Calculated properties

crystal; case; theory; remark; Gibbs energy of activation at 25 °C taken as the largest increase from the reactants or any preceding minimum [kJ mol⁻¹]
Si-N bond-breaking reaction in wet etching of silicon nitride by aqueous H3PO4 plus H3O⁺ (cluster model Si(NH2)F2-NHSiH3); associative alternative to the most favorable pathway found, 1 M etchant as a preformed complex, 3 added explicit waters; LC-ωPBE-D3(BJ)/SMD//B3LYP-D4; "this method missed its lab check; ωB97M-V's Si-N barriers are far below those from measured etch rates"; 58.6